Simulation summary

α-cristobalite SiO2(101) with 4.9 single silanols per nm², reaction O-H* + GaEt3 → O-GaEt2* + C2H6 (first ligand exchange), 1.63 nm² cell
functional: r²SCAN+rVV10
ZPE shift of the forward reaction barrier, from the adsorbed state: -0.12 eV
change in the transition-state energy on including ZPE, versus separated reactants: -0.07 eV
ZPE shift of the initial-state adsorption energy (before reaction): 0.04 eV
ΔZPE of reaction (separated reactants → separated products): 0.02 eV

Cu(100) with 8.9 F per nm² on its terrace, etch step *CuF + *F → CuF2(g) (the Cu is an adatom, and takes F from the terrace), 1.01 nm² cell
functional: r²SCAN+rVV10
remark: the saddle may be that of another motion
zero-point energy correction to the barrier height: 0.00 eV

Si(110), with one H on each top Si atom, etch step (*Si)SiF3 + HF(g) + HF(g) → *SiH + HF(g) + SiF4(g) (HF breaking the last Si-Si back bond, with a second HF as the proton's relay; once the site has reacted with 2 HF), 1.25 nm² cell
functional: r²SCAN+rVV10
zero-point energy term ΔZPE in the reaction barrier from the adsorbed state: -0.18 eV
transition-state ZPVE relative to that of the separated reactants: -0.04 eV
ZPE correction to the coadsorption energy of both molecules before reaction: 0.14 eV

otherwise H-covered 4H-SiC(11-20), reaction CH3* + H* → CH4(g) (recombinative desorption) at two bonded surface atoms (Si-CH3 and C-H), 1.07 nm² cell
functional: r²SCAN+rVV10
ΔZPE‡: -0.15 eV
ΔZPE of reaction (to separated products): -0.11 eV

hydroxylated monoclinic HfO2(001) with 7.6 bridging OH/nm², reaction O-H* + (O)2Hf(NMe2)2* → (O)3Hf(NMe2)* + HNMe2 (later ligand exchange; following O-H* + Hf(NMe2)4 → O-Hf(NMe2)3* + HNMe2 and then O-H* + O-Hf(NMe2)3* → (O)2Hf(NMe2)2* + HNMe2; the grafted Hf is bonded to three O of the surface), 1.06 nm² cell
functional: r²SCAN+rVV10
ΔZPE‡: -0.13 eV

otherwise hydrogen-covered Si0.75Ge0.25(001)-(2×1) surface, epitaxially strained to the Si lattice parameter (−1.0%), reaction SiHCl3(g) → SiHCl2* + Cl* (dissociative adsorption) at the two atoms of one dimer (bare Si and bare Si), 2.36 nm² cell
functional: r²SCAN+rVV10
remark: one random arrangement of the alloy
ZPE shift of the forward reaction barrier, from the adsorbed state: -0.01 eV
change in the transition-state energy on including ZPE, versus separated reactants: 0.00 eV
ZPE shift of the initial-state adsorption energy (before reaction): 0.01 eV
ZPE(product) − ZPE(separated reactants): 0.02 eV

H-covered AlN(0001), reaction NH3(g) + H* → NH2* + H2(g) (exchange with a surface group; the molecule's H atom bonds to the surface group's H atom, and the rest of the molecule stays on the surface) at a surface Al atom, H on three top atoms in four, 1.00 nm² cell
functional: r²SCAN+rVV10
ZPE shift of the forward reaction barrier, from the adsorbed state: -0.13 eV
change in the transition-state energy on including ZPE, versus separated reactants: 0.01 eV
ZPE shift of the initial-state adsorption energy (before reaction): 0.14 eV
ΔZPE of reaction (separated reactants → separated products): -0.10 eV

β-Si3N4(0001) with 6.0 NH2 and 6.0 NH per nm², reaction N-Hf(NEtMe)3* + N2H4 → N-Hf(NEtMe)2(NHNH2)* + HNEtMe (co-reactant's ligand exchange; following N-H* + Hf(NEtMe)4 → N-Hf(NEtMe)3* + HNEtMe; the grafted Hf is bonded to one NH and one NH2 of the surface), 1.50 nm² cell
functional: r²SCAN+rVV10
ZPE shift of the forward reaction barrier, from the adsorbed state: -0.16 eV
change in the transition-state energy on including ZPE, versus separated reactants: -0.12 eV
ZPE shift of the initial-state adsorption energy (before reaction): 0.04 eV
ΔZPE of reaction (separated reactants → separated products): 0.00 eV

clean InN(10-10) surface, reaction Sc (adatom) + In (top layer) → Sc (top layer) + In (adatom) (an adatom's exchange into the top layer), 1.61 nm² cell
functional: r²SCAN+rVV10
ΔZPE‡: -0.02 eV
zero-point correction to ΔE_rxn: 0.01 eV

clean GaSb(110) surface, reaction Sn (adatom) + Ga (top layer) → Sn (top layer) + Ga (adatom) (an adatom's exchange into the top layer), 1.58 nm² cell
functional: r²SCAN+rVV10
ΔZPE‡: -0.01 eV
zero-point correction to ΔE_rxn: 0.00 eV

otherwise unpassivated Si(001)-(2×1), reaction PH2* → PH* + H* (decomposition of an adsorbed fragment; the group's H moves to a surface Si atom that is two bonds from its site, and its P atom bonds to a surface Si atom that is two bonds from its site) at the two atoms of one dimer (Si-PH2 and Ge-H), 2.36 nm² cell
functional: r²SCAN+rVV10
remark: a bare dimer is flat rather than buckled in some state; its electronic state is in doubt
ΔZPE‡: -0.11 eV

H-terminated Ge(110) except at the reaction site, reaction AsCl3(g) → AsCl2* + Cl* (dissociative adsorption) at two bonded surface atoms (bare Ge and bare Ge), 1.36 nm² cell
functional: r²SCAN+rVV10
ZPE shift of the forward reaction barrier, from the adsorbed state: -0.01 eV
change in the transition-state energy on including ZPE, versus separated reactants: 0.01 eV
ZPE shift of the initial-state adsorption energy (before reaction): 0.01 eV
ZPE(product) − ZPE(separated reactants): 0.03 eV

pristine Pt(111) surface, reaction MoO2Cl* → MoO2* + Cl* (further dissociation; following MoO2Cl2 → MoO2Cl* + Cl*; the grafted Mo is bonded to three Pt of the surface), 1.07 nm² cell
functional: r²SCAN+rVV10
remark: its electronic state is in doubt
ΔZPE‡: -0.01 eV
zero-point correction to ΔE_rxn: -0.01 eV

GaN(10-10) surface terminated by one NH2 per top-layer Ga and one H per top-layer N, reaction N-H* + SiMe3(NMe2) → N-SiMe3* + HNMe2 (first ligand exchange), 0.99 nm² cell
functional: r²SCAN+rVV10
ZPE shift of the forward reaction barrier, from the adsorbed state: -0.11 eV
change in the transition-state energy on including ZPE, versus separated reactants: -0.10 eV
ZPE shift of the initial-state adsorption energy (before reaction): 0.01 eV
ΔZPE of reaction (separated reactants → separated products): 0.03 eV

otherwise H-covered Si(001)-2×1, with one As atom just under the site, reaction Ge2H6(g) → GeH3* + GeH3* (dissociative adsorption) at the two atoms of one dimer (bare Si and bare Si), 2.36 nm² cell
functional: r²SCAN+rVV10
ZPE shift of the forward reaction barrier, from the adsorbed state: -0.06 eV
change in the transition-state energy on including ZPE, versus separated reactants: -0.04 eV
ZPE shift of the initial-state adsorption energy (before reaction): 0.02 eV
ZPE(product) − ZPE(separated reactants): 0.03 eV

bare α-Al2O3(0001), etch step *Al + *OH + HF(g) → *Al-F + H2O(g) (HF turning OH into H2O; once the site has reacted with 1 HF), 1.37 nm² cell
functional: r²SCAN+rVV10
remark: the saddle covers only a later part of the step
difference in zero-point energy between the transition state and the adsorbed state (TS minus adsorbed): -0.12 eV
difference in zero-point vibrational energy between the transition state and the separated reactants: -0.03 eV